{"compound": "diamond cubic silicon", "system": "Sc interstitial, charge 0, spin 3/2, about Td symmetry, nucleus: Si with 4 Si at 2.35 to 2.36 Å, 5.96 Å from the atom with the most spin, mean of 12 alike", "method": "PBEsol on HSE06 geometries", "remark": "the ground state is unsure; sensitive to the k-mesh; the isotropic part lacks core polarization", "²⁹Si Fermi contact term [MHz]": -6.64, "anisotropic part b of the silicon-29 hyperfine interaction (where A∥ = a + 2b) [MHz]": -0.21}